* MoO12P4 [C2/c]: r2SCAN+U elastic constant (C44) 57.5 GPa, elastic constant (C55) 29.8 GPa, elastic constant (C66) 37.7 GPa, elastic constant (C15) -11.5 GPa, elastic constant (C25) -6.0 GPa, elastic constant (C35) -21.3 GPa
* O9Rb6Te2 [C2/c]: r²SCAN elastic constant (C46) 2.2 GPa
* CaGe2Ni [Cmcm]: r²SCAN elastic constant (C44) 56.1 GPa, elastic constant (C55) 37.0 GPa, elastic constant (C66) 37.7 GPa
* C10H7F2MnO2 [P-1]: r2SCAN+rVV10 elastic constant (C45) 1.0 GPa, elastic constant (C46) 0.0 GPa, elastic constant (C56) -1.6 GPa
* AgPdZr4 [P4/mmm]: r²SCAN elastic constant (C11) 190 GPa, elastic constant (C12) 64.6 GPa, elastic constant (C13) 104 GPa, elastic constant (C33) 136 GPa, elastic constant (C44) 67.0 GPa, elastic constant (C66) 39.9 GPa
* AlPdPtZn [F-43m]: r²SCAN elastic constant (C11) 188 GPa, elastic constant (C12) 182 GPa, elastic constant (C44) 88.1 GPa
* Ti8C4Bi [C2/m]: r²SCAN elastic constant (C46) 10.3 GPa
* La3(BO3)S3 [P-1]: r²SCAN elastic constant (C24) -11.6 GPa, elastic constant (C25) 6.9 GPa, elastic constant (C26) 3.9 GPa, elastic constant (C34) -0.9 GPa, elastic constant (C35) 5.3 GPa, elastic constant (C36) -2.7 GPa
* CLa3Mg [C2/m]: r²SCAN elastic constant (C46) 0.5 GPa
* C4SiTi6 [Cmcm]: r²SCAN elastic constant (C44) 130 GPa, elastic constant (C55) 170 GPa, elastic constant (C66) 184 GPa
* C24H20FeN10O2 [P-1]: r2SCAN+rVV10 elastic constant (C45) -11.9 GPa, elastic constant (C46) 1.5 GPa, elastic constant (C56) -2.2 GPa
* K2MoH7 [C2/c]: r²SCAN elastic constant (C44) 22.4 GPa, elastic constant (C55) 36.4 GPa, elastic constant (C66) 19.5 GPa, elastic constant (C15) -4.7 GPa, elastic constant (C25) 4.4 GPa, elastic constant (C35) -20.1 GPa
* BaPt2Sn [Pmmn]: r²SCAN elastic constant (C44) 10.1 GPa, elastic constant (C55) 16.6 GPa, elastic constant (C66) 24.0 GPa
* K2Mn2O3 [P21/c]: r2SCAN+U elastic constant (C46) 7.4 GPa
* La3Pt4Zn7 [C2/m]: r²SCAN elastic constant (C11) 143 GPa, elastic constant (C12) 74.9 GPa, elastic constant (C13) 66.5 GPa, elastic constant (C22) 146 GPa, elastic constant (C23) 93.4 GPa, elastic constant (C33) 127 GPa
* Ga2InLa3 [P4/mmm]: r²SCAN elastic constant (C11) 73.6 GPa, elastic constant (C12) 44.6 GPa, elastic constant (C13) 45.3 GPa, elastic constant (C33) 72.4 GPa, elastic constant (C44) 41.9 GPa, elastic constant (C66) 41.3 GPa
* AsSbTe3 [Pnma]: r2SCAN+rVV10 elastic constant (C44) 13.4 GPa, elastic constant (C55) 9.0 GPa, elastic constant (C66) 30.4 GPa
* CoAs2 [Pnnm]: r²SCAN elastic constant (C44) 77.3 GPa, elastic constant (C55) 134 GPa, elastic constant (C66) 145 GPa
* Ge2Rh2Tm [I4/mmm]: r²SCAN elastic constant (C11) 224 GPa, elastic constant (C12) 120 GPa, elastic constant (C13) 107 GPa, elastic constant (C33) 244 GPa, elastic constant (C44) 65.1 GPa, elastic constant (C66) 99.5 GPa
* AgGa2Mg6 [C2/m]: r²SCAN elastic constant (C44) 11.4 GPa, elastic constant (C55) 12.1 GPa, elastic constant (C66) 17.6 GPa, elastic constant (C15) 11.3 GPa, elastic constant (C25) -10.6 GPa, elastic constant (C35) 0.2 GPa
* BaGe2InS6 [C2/c]: r2SCAN+rVV10 elastic constant (C46) 8.3 GPa
* Co3Ni4Rh [C2/m]: r²SCAN elastic constant (C44) 103 GPa, elastic constant (C55) 85.7 GPa, elastic constant (C66) 76.7 GPa, elastic constant (C15) 27.4 GPa, elastic constant (C25) -7.6 GPa, elastic constant (C35) -29.6 GPa
* Mg3RhAg2In3 [P-62m]: r²SCAN elastic constant (C11) 132 GPa, elastic constant (C12) 66.2 GPa, elastic constant (C13) 54.3 GPa, elastic constant (C33) 87.8 GPa, elastic constant (C44) 33.6 GPa
* Sb2AsSe [Cm]: r2SCAN+rVV10 elastic constant (C46) -3.2 GPa
* C14H12O5S [P-1]: r2SCAN+rVV10 elastic constant (C44) 3.0 GPa, elastic constant (C55) 3.3 GPa, elastic constant (C66) 2.9 GPa, elastic constant (C14) 0.3 GPa, elastic constant (C15) -0.2 GPa, elastic constant (C16) -2.7 GPa
* AuOP2Y2 [C2/m]: r²SCAN (remark: elastically unstable) elastic constant (C46) -31.8 GPa
* Sr3Pt3Bi4 [I-43d]: r2SCAN+rVV10 elastic constant (C11) 87.7 GPa, elastic constant (C12) 50.3 GPa, elastic constant (C44) 13.9 GPa
* C3H8CaNO7P [P21]: r2SCAN+rVV10 elastic constant (C46) -4.7 GPa
* Au2PdSr [R-3m]: r²SCAN elastic constant (C11) 139 GPa, elastic constant (C12) 77.0 GPa, elastic constant (C13) 70.1 GPa, elastic constant (C33) 157 GPa, elastic constant (C44) 33.7 GPa, elastic constant (C14) 5.6 GPa
* Ca4PtZn3 [Pmm2]: r²SCAN elastic constant (C11) 49.8 GPa, elastic constant (C12) 29.8 GPa, elastic constant (C13) 31.1 GPa, elastic constant (C22) 71.6 GPa, elastic constant (C23) 31.4 GPa, elastic constant (C33) 60.3 GPa
* Na2Si3O7·H2O [P21/c]: r²SCAN elastic constant (C11) 95.4 GPa, elastic constant (C12) 30.2 GPa, elastic constant (C13) 21.3 GPa, elastic constant (C22) 74.4 GPa, elastic constant (C23) 25.1 GPa, elastic constant (C33) 65.2 GPa
* CuLaNO [P4/nmm]: r²SCAN (remark: elastically unstable) elastic constant (C11) 126 GPa, elastic constant (C12) 68.1 GPa, elastic constant (C13) 90.5 GPa, elastic constant (C33) 150 GPa, elastic constant (C44) -14.8 GPa, elastic constant (C66) 50.9 GPa